DFT results

Calculations on Al6P3As2Sb (Pmm2) with DFT (LDA) (remark: doubtful: it includes the strain energy of another functional's geometry) yield an energy of formation of -0.46 eV per atom. Calculations on Cu10InSn (C2/m) with DFT (PBEsol) (remark: doubtful: it relaxed to a cell whose proportions differ from the given one's by over 8%) yield an energy of formation of 0.02 eV per atom. With SevenNet-0 (machine-learned potential), we obtain for MgZrPtAg (F-43m) an energy of formation of -0.59 eV per atom. Calculations on Na2SnH6 (Fm-3m) with RPA@r2SCAN yield an energy of formation of 0.12 eV per atom. With DFT (LDA), we obtain for Cu3Au-type Pt3In an energy of formation of -0.36 eV per atom. Calculations on In2AlBP4 (Amm2) with DFT (LDA) (remark: doubtful: it includes the strain energy of another functional's geometry) yield an energy of formation of -0.12 eV per atom. With DFT (PBEsol), we obtain for PdPt2Sn4 (Cm) an energy of formation of -0.52 eV per atom. With DFT (r2SCAN), we obtain for RaAu2Cl6 (Immm) an energy of formation of -1.20 eV per atom.